DFT results

Hg1 S1 Se1 Zn1 in No. 156 by r²SCAN -> bulk modulus B0 61 GPa